First-principles data

r2SCAN+rVV10 predicts that Ti(OiPr)4 adsorbed on bare bixbyite In2O3(111) (adsorbed as the whole molecule, 0.56 per square nanometre) has a shortest adsorbate–surface O–In distance of 2.24 Å, a shortest adsorbate–surface Ti–O distance of 2.02 Å, a largest change in Ti-O bond length on adsorption of 0.154 Å and a largest change in C-O bond length on adsorption of 0.028 Å.